DFT results

Crystal & Space group & Method & Lowest zone-centre optic mode frequency (negative when imaginary) [1/cm] \\
\hline
ScPdCdZn & F$\bar{4}$3m, cubic & MACE-MPA-0 (machine-learned potential) & 70.93 \\